Simulation summary

Ga2AlAsSe3 (space group P1) by HSEsol → energy of formation -0.7 eV/atom
BeSO4 (space group I-4) by r2SCAN+rVV10 → energy of formation -2.0 eV/atom; vs measured: formation enthalpy -288.05 kcal/mol (α, 298 K)